Simulation summary

orthorhombic perovskite NbKO3, S(O) (5-fold site), 8.33% S doping
functional: LC-ωPBE
remark: doubtful: the cells may differ in a second way, such as a distortion that only some of them made, so their differences needn't come from the stated change
theoretical largest energy gap near the Fermi level: 8.525 eV
theoretical HOMO-LUMO gap: 8.525 eV

SrIrZn2 (space group P63/mmc)
functional: DFT-HSE06
mean density of states in a window of roughly ±0.2 eV centred on EF: 0.449 states/eV per atom